First-principles data

When orthorhombic ordered In0.125Ga0.125Al0.75 (Immm, #71) is calculated with PBE+D3(BJ) (remark: doubtful: it includes the strain energy of another functional's geometry), the energy of mixing from GaAl3 and InAl3 in the Cmmm structure is 9.607 meV/atom.